DFT results

With PBEsol, we obtain for diffusion of the O self-interstitial along the Σ13 (510)[001] symmetric tilt grain boundary in rock-salt MgO (charge 0) (remark: the same calculation in r2SCAN missed its lab check; not relaxed in its magnetic state; a lower path may exist) an Em along [001] of 1.61 eV, an excess migration barrier over bulk for the easiest direction of 0.58 eV and a migration barrier in the easiest direction minus the bulk's, plus the segregation energy of -1.45 eV.
With r2SCAN, we obtain for vacancy-assisted diffusion of substitutional La on Al sites in cubic AlAs (path: the lowest for long-range travel, charge -3) (remark: not checked against measurements) a migration energy of 2.46 eV, an activation volume for migration (positive when the barrier increases with pressure) of -5.5 Å³, a biaxial strain sensitivity of the activation energy for migration, (001) plane, tension positive, signed minimum over orientations of -28 meV/%, a highest slope of migration energy vs. tensile biaxial strain in the (001) plane among hop orientations of 105 meV/%, a (∂Em/∂ε)_min over orientations, uniaxial stress along [110], tension positive of -47 meV/% and a max. dE_m/dε over orientations (uniaxial stress ∥ [110], tensile ε > 0) of 113 meV/%.